{"formula": "SnHfGeSiO8", "sg": "Pm", "xc": "r2SCAN+rVV10", "remark": "doubtful: it includes the strain energy of another functional's geometry", "energy of mixing from SnGe2SiO8 and SnHf2SiO8 in the Pm structure [meV/atom]": 19.16}